First-principles data

Crystal  Space group  Case  Theory  Result  measured
cadmium sulfide (CdS)  No. 160  (11-20) face, 8.2 Å slab  r2SCAN+D3(BJ)-ATM  calculated direct gap Eg,dir 2.202 eV  bulk CdS (greenockite, P63mc): band gap = 2.4 eV
GaHgTeI  No. 156  nanosheet, 3-layer slab  HSE06+D3  calculated direct gap Eg,dir 1.197 eV; directional harmonic mean hole mass ⟨1/mh*⟩⁻¹ 3.492 m_e  -